According to r2SCAN, Ru2CrSi (Fm-3m) has a total magnetic moment per atom of 0.00 Bohr magnetons per atom.